{"formula": "CuZn₂P₂O₈", "sg": "P1̄", "case": "-3.6% biaxial strain in the (100) plane, other dimensions held", "xc": "r²SCAN", "total magnetic moment per atom [Bohr magnetons per atom]": 0.1}
{"formula": "O", "sg": "P4₁2₁2", "xc": "HSE06+D3(BJ)", "total magnetic moment per atom [Bohr magnetons per atom]": 1.0}
{"formula": "C₁₄H₈Fe₂N₆O₄S₄", "sg": "P1̄", "case": "at 6 GPa", "xc": "DD-RSH-CAM", "total magnetic moment per atom [Bohr magnetons per atom]": 0.1}
{"formula": "MnIr4CuAl2", "sg": "P4/mmm", "xc": "PBEsol", "remark": "doubtful", "total magnetic moment per atom [Bohr magnetons per atom]": 0.0}
{"formula": "Nb₂VS₄Te₂", "sg": "P3m1", "xc": "r²SCAN+D3(BJ)", "total magnetic moment per atom [Bohr magnetons per atom]": 0.1}
{"formula": "CaNiO₂", "sg": "P4/mmm", "case": "at 8 GPa", "xc": "HSE06", "remark": "doubtful", "total magnetic moment per atom [Bohr magnetons per atom]": 0.0}
{"formula": "Mn₂Pd₃Ni", "sg": "C2/m", "case": "-2.4% uniaxial strain along [010], other dimensions held", "xc": "optPBE-vdW", "total magnetic moment per atom [Bohr magnetons per atom]": 1.5}
{"formula": "Ir₃PtMn", "sg": "R3m", "case": "at 2.5 GPa", "xc": "v2-sregTM", "total magnetic moment per atom [Bohr magnetons per atom]": 0.3}
{"formula": "Hf₂Ru₃N₅", "sg": "I4/mmm", "xc": "r²SCAN", "total magnetic moment per atom [Bohr magnetons per atom]": 0.2}
{"formula": "Rh5Fe", "sg": "P4/mmm", "case": "at 15 GPa", "xc": "WC", "remark": "not the ground state", "total magnetic moment per atom [Bohr magnetons per atom]": 0.3}
{"formula": "MnSnGe", "sg": "I4mm", "case": "spins up-down-up-down", "xc": "LDA", "total magnetic moment per atom [Bohr magnetons per atom]": 0.0}
{"formula": "SrBiFeZrO6", "sg": "R3", "xc": "HSE06", "remark": "not the ground state", "total magnetic moment per atom [Bohr magnetons per atom]": 0.5}
{"formula": "MnAl₂Ge", "sg": "Cmcm", "case": "+3% biaxial strain in the (010) plane", "xc": "optB86b-vdW", "total magnetic moment per atom [Bohr magnetons per atom]": 0.0}
{"formula": "MnFe5Pd2", "sg": "Pmmm", "case": "-2% biaxial strain in the (001) plane", "xc": "PBEsol", "total magnetic moment per atom [Bohr magnetons per atom]": 2.2}
{"formula": "Fe₂PtPdNi₄", "sg": "P4/mmm", "xc": "PBEsol", "total magnetic moment per atom [Bohr magnetons per atom]": 1.2}
{"formula": "Ta₃Cr₃C₂N₄", "sg": "P3m1", "xc": "HSE06", "total magnetic moment per atom [Bohr magnetons per atom]": 0.6}